HSE06 predicts that a neutral Li interstitial in Ca3STe2 (space group P-3m1) (supercell size: 24 atoms, reference: pure elements) (remark: doubtful: it includes the strain energy of another functional's geometry) has an energy of formation of 0.96 eV.

optPBE-vdW predicts that neutral antisite Ni on the Rh sublattice (site 1 of 3) in Rh5Ni2 (space group I4/mmm) (35-atom supercell, Ni-rich conditions) (remark: doubtful: it includes the strain energy of another functional's geometry) has an energy of formation of 0.03 eV.

r2SCAN+SOC gives a neutral Mo vacancy (site 1 of 2) in TaWMo2S8 (space group Pm) (supercell size: 24 atoms, reference: pure elements) (remark: doubtful: it includes the strain energy of another functional's geometry) an energy of formation of 6.44 eV.

HSE06 gives a neutral Ge vacancy (site 2 of 4) in Y3Fe2Ge7 (space group P2/m) (supercell size: 24 atoms, reference: pure elements) (remark: doubtful: it includes the strain energy of another functional's geometry) an energy of formation of -0.56 eV.

HSE06 predicts that a neutral S vacancy (site 3 of 5) in a sheet of Hf2TiS5Se (supercell size: 27 atoms, reference: pure elements) (remark: doubtful: it includes the strain energy of another functional's geometry) has an energy of formation of 3.02 eV.

HSE06 predicts that a neutral Li interstitial in SnGe3S2Se2 (space group Cm) (supercell size: 32 atoms, reference: pure elements) (remark: doubtful: it includes the strain energy of another functional's geometry) has an energy of formation of -0.02 eV.

HSE06 predicts that a neutral Y vacancy in YInSe2 (space group R3m) (28-atom cell, from the pure elements) (remark: doubtful: it includes the strain energy of another functional's geometry) has an energy of formation of 4.95 eV.

vdW-DF3-opt2 gives a neutral Bi vacancy (site 2 of 2) in Bi2Se3 (space group P-1) (30-atom supercell, Bi-rich conditions) (remark: doubtful: it includes the strain energy of another functional's geometry) an energy of formation of 3.81 eV.

PBEsol+D3(BJ) predicts that a neutral native N interstitial in CaGa2SiN4 (space group I-42m) (supercell size: 32 atoms, reference: pure elements) (remark: doubtful: it includes the strain energy of another functional's geometry) has an energy of formation of 3.19 eV.

r2SCAN+D4 predicts that a neutral Al vacancy (site 2 of 4) in Ga4Al4N7P (space group Cm) (32-atom cell, from the pure elements) (remark: doubtful: it includes the strain energy of another functional's geometry) has an energy of formation of 3.38 eV.

BEEF-vdW gives a neutral Sb vacancy (site 3 of 3) in In2GaAl3Sb6 (space group P1) (supercell size: 36 atoms, reference: pure elements) (remark: doubtful: it includes the strain energy of another functional's geometry) an energy of formation of 2.16 eV.

PBEsol predicts that a neutral Fe vacancy (site 3 of 3) in Fe2Ge3 (space group P-4c2) (40-atom supercell, Ge-rich conditions) has an energy of formation of 1.26 eV.

r²SCAN gives neutral antisite Si on the Ge sublattice (site 3 of 5) in Sn2Ge5Si (space group Pmm2) (supercell size: 32 atoms, reference: pure elements) an energy of formation of 0.10 eV.

r²SCAN gives neutral antisite Ru on the Hf sublattice in Sc2HfRu3 (space group P-3m1) (supercell size: 36 atoms, reference: pure elements) an energy of formation of 2.42 eV.

r²SCAN predicts that a neutral P vacancy (site 1 of 6) in In2GaP3 (space group Cm) (36-atom cell, from the pure elements) (remark: doubtful) has an energy of formation of 3.14 eV.

MACE-MPA-0 (machine-learned potential) gives a neutral Rb vacancy in RbK4CuSb2 (space group R-3m) (supercell size: 32 atoms, reference: pure elements) an energy of formation of 0.18 eV.

HSE06 predicts that neutral antisite vanadium on the Pd sublattice in VPt4Pd2 (space group C2/m) (supercell size: 28 atoms, reference: pure elements) (remark: doubtful: it includes the strain energy of another functional's geometry) has an energy of formation of -1.02 eV.

r²SCAN gives a neutral Li vacancy in NaLi2LaBi2 (space group C2/m) (supercell size: 24 atoms, reference: pure elements) an energy of formation of 1.41 eV.

SevenNet-0 (machine-learned potential) predicts that a neutral Rb interstitial in RbGeSbBr6 (space group P312) (27-atom cell, from the pure elements) (remark: doubtful: the cell's symmetry or starting geometry may have kept it from a lower structure) has an energy of formation of -2.28 eV.

PBEsol gives a neutral O interstitial in Sr3IrN3 (space group P63/m) (28-atom cell, from the pure elements) an energy of formation of -4.24 eV.

PET-MAD-S 1.6 (machine-learned potential) gives a neutral In interstitial in Ca2AgIn8 (space group P4/mmm) (44-atom cell, from the pure elements) an energy of formation of -0.37 eV.

HSE06 gives a neutral native Al interstitial in HfRh2Al5 (space group I4/mmm) (supercell size: 40 atoms, reference: pure elements) (remark: doubtful: it includes the strain energy of another functional's geometry) an energy of formation of 1.58 eV.

PBEsol predicts that neutral antisite Nb on the Fe sublattice in Nb4FeP (space group P4/mcc) (supercell size: 24 atoms, reference: pure elements) has an energy of formation of 2.65 eV.

rev-vdW-DF2 gives a neutral N interstitial in CaCo2SiGe (space group I4mm) (25-atom cell, from the pure elements) (remark: doubtful: it includes the strain energy of another functional's geometry) an energy of formation of -0.11 eV.